Relaxed structures from a DFT study of the reaction O-SiCl3* + N2H4 → O-SiCl2(NHNH2)* + HCl (co-reactant's ligand exchange; following O-H* + SiCl4 → O-SiCl3* + HCl; the grafted Si is bonded to one O of the surface) on α-cristobalite SiO2(101) with 4.9 single silanols per nm²

They can include metastable forms, forms that only their symmetry keeps from distorting, and reference structures, such as a clean host or a free molecule. Many lattices were held, and may come from another functional. Learned potentials proposed many of the starting structures, and made any amorphous part.

A slab (3 Cl, 15 H, 64 O and 33 Si atoms), relaxed in r2SCAN+rVV10 with the first 40 atoms held:
115
Lattice="12.8567 0 0 -2.0524 12.6918 0 0 0 25" pbc="T T F"
H 7.08 2.814 6
H 3.353 5.987 6
H -0.375 9.16 6
H 8.755 12.333 6
H 1.73 0.184 6.474
H 10.859 3.357 6.474
H 7.132 6.53 6.474
H 3.405 9.703 6.474
O 5.86 1.102 7.332
O 2.133 4.275 7.332
O 11.262 7.448 7.332
O 7.535 10.621 7.332
Si 6.589 2.542 7.355
Si 2.862 5.715 7.355
Si -0.866 8.888 7.355
Si 8.264 12.061 7.355
Si 2.254 0.294 7.843
O 9.266 0.518 7.774
Si 11.383 3.467 7.843
O 5.539 3.691 7.774
Si 7.656 6.64 7.843
O 1.812 6.864 7.774
Si 3.929 9.813 7.843
O 10.942 10.037 7.774
O 0 2.816 7.898
O 9.129 5.989 7.898
O 5.402 9.162 7.898
O 1.675 12.335 7.898
Si 5.232 0.017 8.345
O 2.383 1.84 8.29
Si 1.505 3.19 8.345
O 11.512 5.013 8.29
Si 10.634 6.363 8.345
O 7.785 8.186 8.29
Si 6.907 9.536 8.345
O 4.058 11.358 8.29
O 7.806 2.577 8.414
O 4.078 5.75 8.414
O 0.351 8.923 8.414
O 9.48 12.096 8.414
Si 10.775 11.238 8.85
Si 9.108 1.72 8.854
O 10.41 2.677 8.865
Si 5.379 4.893 8.854
O 6.681 5.849 8.866
Si 1.651 8.064 8.853
O 2.952 9.023 8.868
O -0.772 12.187 8.869
O 5.246 0.636 9.84
O 1.529 3.833 9.822
O 10.67 7.011 9.82
O 6.928 10.184 9.821
O 1.462 7.477 10.348
O 10.53 10.667 10.34
O 8.933 1.15 10.355
O 5.191 4.327 10.357
O 0.123 2.126 11.237
O 9.223 5.324 11.212
O 5.472 8.509 11.218
Si 4.612 0.407 11.306
Si 0.87 3.564 11.264
Si 9.998 6.746 11.257
Si 6.259 9.927 11.262
O 1.736 11.697 11.286
O -0.17 4.752 11.606
O 8.967 7.941 11.593
O 5.241 11.128 11.612
O 3.608 1.623 11.658
Si 9.413 1.357 11.891
Si 5.684 4.542 11.887
Si 1.935 7.672 11.885
Si 11.034 10.838 11.867
O -0.352 10.185 12.01
O 10.888 0.748 12.134
O 7.155 3.926 12.123
O 3.414 7.085 12.132
O 9.532 2.923 12.275
O 5.802 6.107 12.268
O 2.032 9.244 12.263
Si 1.17 10.599 12.321
O -1.663 12.392 12.282
O 5.77 0.395 12.43
Si 12.44 1.099 12.381
O 2.037 3.613 12.38
Si 8.701 4.302 12.366
O 11.156 6.763 12.387
Si 4.959 7.48 12.369
O 7.424 9.932 12.383
Si -0.389 5.886 12.746
Si 8.732 9.057 12.747
O 8.358 0.579 12.829
Si 3.363 2.776 12.773
O 4.64 3.764 12.847
O 0.89 6.876 12.828
O 10.009 10.049 12.838
Si 5.059 12.24 12.785
O -0.18 1.793 13.837
O 8.92 5.019 13.816
O 5.167 8.188 13.823
O 1.313 11.254 13.807
H 0.726 1.756 14.178
O 2.973 2.139 14.217
H 9.819 4.963 14.174
O -0.741 5.174 14.168
H 6.074 8.186 14.163
O 8.378 8.325 14.157
O 4.885 11.536 14.229
H -0.375 4.296 14.329
H 8.705 7.425 14.282
H 4.853 10.573 14.265
H 3.578 1.542 14.673
Si 1.288 10.899 15.37
Cl 2.462 9.305 15.769
Cl -0.612 10.514 15.943
Cl 1.984 12.519 16.382

A slab (2 Cl, 18 H, 2 N, 64 O and 33 Si atoms), relaxed in r2SCAN+rVV10 with the first 40 atoms held:
119
Lattice="12.8567 0 0 -2.0524 12.6918 0 0 0 25" pbc="T T F"
H 7.08 2.814 6
H 3.353 5.987 6
H -0.375 9.16 6
H 8.755 12.333 6
H 1.73 0.184 6.474
H 10.859 3.357 6.474
H 7.132 6.53 6.474
H 3.405 9.703 6.474
O 5.86 1.102 7.332
O 2.133 4.275 7.332
O 11.262 7.448 7.332
O 7.535 10.621 7.332
Si 6.589 2.542 7.355
Si 2.862 5.715 7.355
Si -0.866 8.888 7.355
Si 8.264 12.061 7.355
Si 2.254 0.294 7.843
O 9.266 0.518 7.774
Si 11.383 3.467 7.843
O 5.539 3.691 7.774
Si 7.656 6.64 7.843
O 1.812 6.864 7.774
Si 3.929 9.813 7.843
O 10.942 10.037 7.774
O 0 2.816 7.898
O 9.129 5.989 7.898
O 5.402 9.162 7.898
O 1.675 12.335 7.898
Si 5.232 0.017 8.345
O 2.383 1.84 8.29
Si 1.505 3.19 8.345
O 11.512 5.013 8.29
Si 10.634 6.363 8.345
O 7.785 8.186 8.29
Si 6.907 9.536 8.345
O 4.058 11.358 8.29
O 7.806 2.577 8.414
O 4.078 5.75 8.414
O 0.351 8.923 8.414
O 9.48 12.096 8.414
Si 10.774 11.238 8.849
Si 9.108 1.72 8.852
O 10.409 2.677 8.864
Si 5.379 4.893 8.857
O 6.681 5.849 8.865
Si 1.651 8.065 8.853
O 2.954 9.021 8.868
O -0.772 12.185 8.869
O 5.245 0.638 9.84
O 1.532 3.835 9.82
O 10.669 7.011 9.82
O 6.931 10.179 9.823
O 10.517 10.659 10.334
O 8.938 1.144 10.352
O 5.194 4.329 10.362
O 1.457 7.486 10.35
O 0.13 2.126 11.234
O 9.219 5.324 11.212
O 5.486 8.493 11.221
Si 4.604 0.404 11.303
Si 0.881 3.563 11.266
Si 9.998 6.744 11.257
Si 6.27 9.911 11.264
O 1.754 11.682 11.277
O -0.164 4.75 11.603
O 8.968 7.939 11.598
O 5.245 11.108 11.617
O 3.6 1.613 11.664
Si 9.431 1.358 11.881
Si 5.676 4.53 11.898
Si 1.93 7.678 11.888
Si 11.039 10.83 11.854
O -0.349 10.169 11.973
O 10.902 0.748 12.13
O 7.154 3.925 12.133
O 3.411 7.086 12.121
O 9.537 2.923 12.265
O 5.79 6.096 12.291
O 2.032 9.244 12.282
Si 1.163 10.6 12.32
O -1.651 12.384 12.257
O 5.783 0.398 12.417
Si 12.459 1.093 12.378
O 2.048 3.613 12.379
Si 8.702 4.299 12.365
O 11.156 6.756 12.387
Si 4.953 7.473 12.372
O 7.431 9.929 12.389
Si -0.387 5.881 12.744
O 8.373 0.577 12.82
Si 3.354 2.752 12.803
O 0.89 6.872 12.829
Si 8.742 9.056 12.752
O 10.019 10.046 12.836
Si 5.073 12.245 12.756
O 4.642 3.74 12.855
O -0.154 1.777 13.835
O 8.935 5.005 13.819
O 5.149 8.2 13.821
O 1.273 11.277 13.785
H 0.746 1.702 14.191
O 2.974 2.114 14.231
H 9.843 4.961 14.154
O -0.748 5.168 14.164
H 6.052 8.187 14.172
O 8.387 8.329 14.165
H 4.84 10.603 14.25
O 4.89 11.568 14.225
H -0.347 4.309 14.343
H 8.727 7.435 14.299
H 3.601 1.522 14.738
H 5.566 0.493 15.113
Si 1.101 11.163 15.382
N 4.733 0.593 15.691
Cl -0.734 11.921 15.82
Cl 1.219 9.23 15.991
N 2.326 12.001 16.205
H 4.954 1.203 16.473
H 3.104 11.482 16.595

A slab (2 Cl, 18 H, 2 N, 64 O and 33 Si atoms), relaxed in r2SCAN+rVV10 with the first 40 atoms held:
119
Lattice="12.8567 0 0 -2.0524 12.6918 0 0 0 25" pbc="T T F"
H 7.08 2.814 6
H 3.353 5.987 6
H -0.375 9.16 6
H 8.755 12.333 6
H 1.73 0.184 6.474
H 10.859 3.357 6.474
H 7.132 6.53 6.474
H 3.405 9.703 6.474
O 5.86 1.102 7.332
O 2.133 4.275 7.332
O 11.262 7.448 7.332
O 7.535 10.621 7.332
Si 6.589 2.542 7.355
Si 2.862 5.715 7.355
Si -0.866 8.888 7.355
Si 8.264 12.061 7.355
Si 2.254 0.294 7.843
O 9.266 0.518 7.774
Si 11.383 3.467 7.843
O 5.539 3.691 7.774
Si 7.656 6.64 7.843
O 1.812 6.864 7.774
Si 3.929 9.813 7.843
O 10.942 10.037 7.774
O 0 2.816 7.898
O 9.129 5.989 7.898
O 5.402 9.162 7.898
O 1.675 12.335 7.898
Si 5.232 0.017 8.345
O 2.383 1.84 8.29
Si 1.505 3.19 8.345
O 11.512 5.013 8.29
Si 10.634 6.363 8.345
O 7.785 8.186 8.29
Si 6.907 9.536 8.345
O 4.058 11.358 8.29
O 7.806 2.577 8.414
O 4.078 5.75 8.414
O 0.351 8.923 8.414
O 9.48 12.096 8.414
Si 5.378 4.89 8.849
Si 9.109 1.721 8.852
O 10.409 2.678 8.863
O 6.678 5.85 8.866
Si 1.652 8.065 8.853
O 2.953 9.022 8.868
Si 10.775 11.238 8.85
O -0.772 12.186 8.869
O 5.249 0.639 9.839
O 1.532 3.842 9.817
O 10.68 7.017 9.817
O 6.895 10.175 9.829
O 5.19 4.277 10.332
O 10.523 10.669 10.34
O 8.945 1.154 10.353
O 1.474 7.483 10.354
O 0.146 2.125 11.235
O 9.206 5.343 11.19
Si 9.996 6.755 11.248
Si 4.616 0.408 11.305
Si 0.88 3.57 11.26
O 5.446 8.555 11.297
Si 6.251 9.965 11.294
O 1.755 11.69 11.28
O -0.167 4.752 11.602
O 8.973 7.955 11.581
O 3.598 1.618 11.65
O 5.264 11.182 11.666
Si 9.436 1.384 11.882
Si 5.692 4.511 11.853
Si 1.936 7.677 11.894
Si 11.043 10.835 11.863
O -0.342 10.179 11.981
O 10.905 0.762 12.131
O 7.165 3.904 12.102
O 9.575 2.956 12.244
O 5.811 6.089 12.164
O 3.409 7.074 12.163
Si 8.705 4.31 12.341
O 2.039 9.246 12.283
Si 1.173 10.605 12.319
O -1.653 12.388 12.281
O 5.764 0.415 12.438
Si 12.459 1.1 12.379
O 2.052 3.632 12.371
O 11.148 6.754 12.385
Si 4.964 7.443 12.373
O 7.444 9.951 12.386
Si -0.392 5.883 12.742
Si 8.741 9.063 12.741
O 8.371 0.65 12.833
Si 3.367 2.775 12.763
O 4.651 3.756 12.835
O 0.88 6.882 12.83
O 10.027 10.043 12.841
Si 5.075 12.307 12.835
O -0.155 1.799 13.833
O 8.909 5.032 13.794
O 1.278 11.285 13.796
O 5.203 7.992 13.89
H 6.126 8.156 14.141
O 8.383 8.309 14.142
H 0.757 1.775 14.162
O 2.964 2.15 14.209
H 9.803 4.969 14.16
O -0.731 5.165 14.165
H 8.685 7.395 14.232
H -0.396 4.269 14.294
O 5.001 11.703 14.313
H 3.529 1.504 14.648
H 4.312 11.07 14.629
H 3.92 8.95 15.055
Si 1.124 10.842 15.339
N 3.499 9.734 15.553
N 2.103 9.525 15.723
Cl -0.787 10.322 15.764
H 1.823 8.753 16.312
Cl 1.646 12.518 16.402
H 3.955 9.838 16.457

A slab (2 Cl, 18 H, 2 N, 64 O and 33 Si atoms), relaxed in r2SCAN+rVV10 with the first 40 atoms held:
119
Lattice="12.8567 0 0 -2.0524 12.6918 0 0 0 25" pbc="T T F"
H 7.08 2.814 6
H 3.353 5.987 6
H -0.375 9.16 6
H 8.755 12.333 6
H 1.73 0.184 6.474
H 10.859 3.357 6.474
H 7.132 6.53 6.474
H 3.405 9.703 6.474
O 5.86 1.102 7.332
O 2.133 4.275 7.332
O 11.262 7.448 7.332
O 7.535 10.621 7.332
Si 6.589 2.542 7.355
Si 2.862 5.715 7.355
Si -0.866 8.888 7.355
Si 8.264 12.061 7.355
Si 2.254 0.294 7.843
O 9.266 0.518 7.774
Si 11.383 3.467 7.843
O 5.539 3.691 7.774
Si 7.656 6.64 7.843
O 1.812 6.864 7.774
Si 3.929 9.813 7.843
O 10.942 10.037 7.774
O 0 2.816 7.898
O 9.129 5.989 7.898
O 5.402 9.162 7.898
O 1.675 12.335 7.898
Si 5.232 0.017 8.345
O 2.383 1.84 8.29
Si 1.505 3.19 8.345
O 11.512 5.013 8.29
Si 10.634 6.363 8.345
O 7.785 8.186 8.29
Si 6.907 9.536 8.345
O 4.058 11.358 8.29
O 7.806 2.577 8.414
O 4.078 5.75 8.414
O 0.351 8.923 8.414
O 9.48 12.096 8.414
Si 9.11 1.721 8.849
Si 10.774 11.238 8.848
O 10.409 2.679 8.864
Si 5.379 4.892 8.854
O 6.68 5.849 8.865
Si 1.65 8.064 8.853
O 2.953 9.021 8.869
O -0.772 12.184 8.87
O 5.258 0.635 9.84
O 1.543 3.832 9.822
O 10.681 7.016 9.817
O 6.901 10.166 9.834
O 8.95 1.146 10.349
O 5.197 4.306 10.349
O 1.447 7.481 10.347
O 10.507 10.663 10.332
O 0.164 2.104 11.233
O 9.22 5.329 11.189
Si 4.619 0.39 11.299
Si 0.901 3.547 11.27
Si 10.008 6.743 11.25
O 5.488 8.517 11.308
Si 6.28 9.93 11.306
O 1.776 11.661 11.267
O -0.153 4.723 11.614
O 8.984 7.937 11.598
O 3.601 1.591 11.652
O 5.284 11.141 11.691
Si 11.051 10.816 11.845
Si 9.459 1.375 11.87
Si 5.694 4.515 11.878
Si 1.938 7.652 11.881
O -0.336 10.15 11.925
O 10.923 0.748 12.121
O 7.173 3.905 12.109
O 3.412 7.04 12.088
O 9.582 2.942 12.242
Si 8.716 4.301 12.341
O 5.806 6.079 12.254
O 2.042 9.218 12.285
Si 1.172 10.571 12.29
O -1.631 12.366 12.27
O 5.775 0.39 12.431
Si 12.48 1.077 12.375
O 2.064 3.594 12.39
O 11.165 6.735 12.381
Si 4.944 7.441 12.399
O 7.473 9.938 12.397
Si -0.379 5.862 12.744
O 8.397 0.63 12.825
Si 3.38 2.736 12.787
O 4.667 3.719 12.842
O 0.896 6.853 12.829
Si 8.769 9.046 12.761
O 10.056 10.028 12.845
Si 5.096 12.3 12.811
O -0.136 1.762 13.834
O 8.933 5.011 13.797
O 1.237 11.251 13.764
O 5.052 8.05 13.897
H 9.84 4.976 14.137
H 0.766 1.695 14.184
O 3.026 2.088 14.225
O -0.738 5.152 14.168
H 8.683 7.378 14.245
H 5.932 8.273 14.224
O 8.446 8.312 14.174
H -0.37 4.273 14.321
O 5.005 11.743 14.326
H 3.661 1.482 14.678
H 4.167 11.387 14.664
Si 1.224 11.08 15.355
H 5.759 0.732 15.478
N 4.807 0.532 15.778
Cl 1.304 9.141 15.925
N 2.645 11.807 15.971
Cl -0.476 11.956 16.047
H 4.632 1.016 16.655
H 3.069 11.462 16.825

A slab (2 Cl, 18 H, 2 N, 64 O and 33 Si atoms), relaxed in r2SCAN+rVV10 with the first 40 atoms held:
119
Lattice="12.8567 0 0 -2.0524 12.6918 0 0 0 25" pbc="T T F"
H 7.08 2.814 6
H 3.353 5.987 6
H -0.375 9.16 6
H 8.755 12.333 6
H 1.73 0.184 6.474
H 10.859 3.357 6.474
H 7.132 6.53 6.474
H 3.405 9.703 6.474
O 5.86 1.102 7.332
O 2.133 4.275 7.332
O 11.262 7.448 7.332
O 7.535 10.621 7.332
Si 6.589 2.542 7.355
Si 2.862 5.715 7.355
Si -0.866 8.888 7.355
Si 8.264 12.061 7.355
Si 2.254 0.294 7.843
O 9.266 0.518 7.774
Si 11.383 3.467 7.843
O 5.539 3.691 7.774
Si 7.656 6.64 7.843
O 1.812 6.864 7.774
Si 3.929 9.813 7.843
O 10.942 10.037 7.774
O 0 2.816 7.898
O 9.129 5.989 7.898
O 5.402 9.162 7.898
O 1.675 12.335 7.898
Si 5.232 0.017 8.345
O 2.383 1.84 8.29
Si 1.505 3.19 8.345
O 11.512 5.013 8.29
Si 10.634 6.363 8.345
O 7.785 8.186 8.29
Si 6.907 9.536 8.345
O 4.058 11.358 8.29
O 7.806 2.577 8.414
O 4.078 5.75 8.414
O 0.351 8.923 8.414
O 9.48 12.096 8.414
Si 10.774 11.238 8.849
Si 9.108 1.72 8.851
O 10.409 2.677 8.866
Si 5.379 4.893 8.856
O 6.681 5.849 8.865
Si 1.651 8.065 8.854
O 2.954 9.022 8.868
O -0.772 12.186 8.87
O 5.247 0.64 9.838
O 1.536 3.83 9.823
O 10.668 7.008 9.822
O 6.931 10.181 9.823
O 8.932 1.14 10.348
O 10.517 10.658 10.333
O 5.197 4.328 10.361
O 1.459 7.488 10.352
O 0.124 2.126 11.235
O 9.222 5.323 11.218
O 5.495 8.489 11.222
Si 4.606 0.402 11.301
Si 0.884 3.559 11.269
Si 10.001 6.742 11.261
Si 6.273 9.911 11.265
O 1.759 11.678 11.273
O -0.157 4.75 11.606
O 8.974 7.938 11.606
O 5.244 11.104 11.623
O 3.6 1.608 11.663
Si 9.43 1.352 11.876
Si 5.68 4.527 11.897
Si 1.934 7.677 11.89
Si 11.043 10.83 11.852
O -0.345 10.169 11.971
O 10.9 0.736 12.117
O 7.157 3.919 12.132
O 3.415 7.086 12.123
O 9.541 2.916 12.258
O 5.793 6.091 12.292
O 2.035 9.242 12.289
Si 1.167 10.599 12.318
O -1.647 12.385 12.256
O 5.784 0.398 12.414
Si 12.453 1.089 12.373
O 2.045 3.6 12.39
Si 8.706 4.292 12.365
O 11.161 6.754 12.39
Si 4.959 7.47 12.372
O 7.436 9.934 12.387
Si -0.381 5.88 12.746
O 8.374 0.574 12.821
Si 3.36 2.745 12.805
O 0.895 6.871 12.832
Si 8.746 9.06 12.753
O 10.026 10.047 12.838
Si 5.072 12.246 12.758
O 4.644 3.738 12.852
O -0.176 1.769 13.834
O 8.938 4.984 13.825
O 5.156 8.195 13.823
O 1.273 11.279 13.782
H 0.712 1.67 14.212
O 2.999 2.105 14.237
H 9.849 4.944 14.156
O -0.739 5.167 14.168
H 6.062 8.188 14.167
O 8.384 8.344 14.169
O 4.888 11.574 14.23
H -0.334 4.31 14.347
H 8.75 7.465 14.328
H 4.829 10.61 14.257
H 3.625 1.507 14.733
H 5.586 0.416 15.184
Si 1.053 11.154 15.373
N 4.731 0.543 15.724
Cl -0.782 11.937 15.768
Cl 1.114 9.214 15.971
N 2.27 11.964 16.232
H 4.93 1.155 16.51
H 3.006 11.433 16.679

A slab (2 Cl, 18 H, 2 N, 64 O and 33 Si atoms), relaxed in r2SCAN+rVV10 with the first 40 atoms held:
119
Lattice="12.8567 0 0 -2.0524 12.6918 0 0 0 25" pbc="T T F"
H 7.08 2.814 6
H 3.353 5.987 6
H -0.375 9.16 6
H 8.755 12.333 6
H 1.73 0.184 6.474
H 10.859 3.357 6.474
H 7.132 6.53 6.474
H 3.405 9.703 6.474
O 5.86 1.102 7.332
O 2.133 4.275 7.332
O 11.262 7.448 7.332
O 7.535 10.621 7.332
Si 6.589 2.542 7.355
Si 2.862 5.715 7.355
Si -0.866 8.888 7.355
Si 8.264 12.061 7.355
Si 2.254 0.294 7.843
O 9.266 0.518 7.774
Si 11.383 3.467 7.843
O 5.539 3.691 7.774
Si 7.656 6.64 7.843
O 1.812 6.864 7.774
Si 3.929 9.813 7.843
O 10.942 10.037 7.774
O 0 2.816 7.898
O 9.129 5.989 7.898
O 5.402 9.162 7.898
O 1.675 12.335 7.898
Si 5.232 0.017 8.345
O 2.383 1.84 8.29
Si 1.505 3.19 8.345
O 11.512 5.013 8.29
Si 10.634 6.363 8.345
O 7.785 8.186 8.29
Si 6.907 9.536 8.345
O 4.058 11.358 8.29
O 7.806 2.577 8.414
O 4.078 5.75 8.414
O 0.351 8.923 8.414
O 9.48 12.096 8.414
Si 9.11 1.721 8.85
Si 1.647 8.065 8.848
Si 10.775 11.238 8.849
O 10.41 2.679 8.863
Si 5.379 4.892 8.854
O 6.68 5.85 8.866
O 2.954 9.017 8.871
O -0.771 12.186 8.869
O 5.255 0.616 9.849
O 1.548 3.838 9.818
O 10.685 7.017 9.815
O 6.907 10.159 9.837
O 8.948 1.148 10.348
O 1.411 7.483 10.337
O 10.53 10.665 10.338
O 5.199 4.314 10.353
O 0.19 2.082 11.213
O 9.237 5.322 11.186
Si 4.649 0.364 11.324
Si 0.908 3.533 11.261
Si 10.021 6.737 11.252
O 5.502 8.508 11.315
Si 6.294 9.925 11.313
O 1.807 11.632 11.313
O -0.158 4.693 11.616
O 8.997 7.928 11.606
O 3.619 1.558 11.682
O 5.297 11.134 11.697
Si 9.466 1.37 11.868
Si 5.709 4.508 11.88
Si 1.932 7.613 11.86
Si 11.069 10.813 11.855
O 3.413 6.997 11.996
O -0.316 10.149 11.951
O 10.936 0.741 12.092
O 7.188 3.901 12.094
O 9.598 2.938 12.239
Si 8.731 4.294 12.339
O 5.814 6.072 12.277
O 2.052 9.168 12.316
Si 1.196 10.538 12.325
O -1.618 12.362 12.286
O 5.805 0.375 12.449
Si 12.488 1.072 12.361
O 2.08 3.585 12.373
O 11.186 6.727 12.376
Si 4.926 7.417 12.365
O 7.486 9.921 12.403
Si -0.377 5.833 12.748
O 8.416 0.628 12.827
Si 3.393 2.734 12.777
O 4.681 3.709 12.839
O 0.917 6.805 12.828
Si 8.786 9.036 12.772
O 10.068 10.025 12.845
Si 5.127 12.282 12.843
O -0.147 1.783 13.813
O 8.935 5.01 13.792
O 1.285 11.163 13.828
O 4.905 8.029 13.872
H 0.754 1.74 14.168
O 2.999 2.119 14.231
H 9.832 4.955 14.155
O -0.742 5.125 14.168
O 8.489 8.304 14.189
H -0.401 4.234 14.314
H 8.701 7.364 14.25
H 5.734 8.248 14.313
O 5.073 11.701 14.335
H 4.366 11.079 14.622
H 3.593 1.505 14.678
H 3.389 9.209 14.659
N 3.169 9.928 15.347
Si 1.661 10.728 15.328
Cl 0.157 9.634 16.151
Cl 1.869 12.419 16.455
N 3.791 9.577 16.594
H 4.136 10.432 17.021
H 3.106 9.166 17.224
